Simulation summary

formula  symmetry  functional  E_form [eV/atom]
EuNiCu  Imma  r²SCAN  -0.1
triclinic CuW₃TeI₅  P1̄, No. 2  r²SCAN  -0.2
cubic intermetallic KBaBi  F4̄3m, No. 216  r²SCAN  -0.9
LiAlS2  P41212  r2SCAN+rVV10  -1.4
monoclinic PbLu₂F₈ (lead lutetium fluoride)  P2₁/m, No. 11  HSE  -3.7
triclinic arsenic diiodide (As₂I₄)  P1̄, No. 2  r2SCAN+D4  -0.2
tetragonal U₂Si (uranium silicide)  I4/mcm, No. 140  r²SCAN  -0.1
AgBaLaTe3  Cmcm  r2SCAN+rVV10  -1.6
orthorhombic CaFe₂SiN₄  Pmn2₁, No. 31  r²SCAN  -0.8
LaRhSi3  I4mm  r²SCAN  -0.9
monoclinic Y₂NiFeO₆ (yttrium nickel iron oxide)  P2₁/c, No. 14  r2SCAN+U  -2.7
monoclinic Li₅Fe₃Si₂O₁₀  C2, No. 5  r2SCAN+U  -2.3
hexagonal HfNbSnB (hafnium niobium tin boride)  P6̄m2, No. 187  r²SCAN  -0.6
orthorhombic NaLaZr₂O₆ (sodium lanthanum zirconium oxide)  Imm2, No. 44  r²SCAN  -3.5
tetragonal Rb₂CoMnO₄ (rubidium cobalt manganese oxide)  I4̄, No. 82  r2SCAN+U  -1.6
CsTlHfO3  I4mm  HSE  -2.3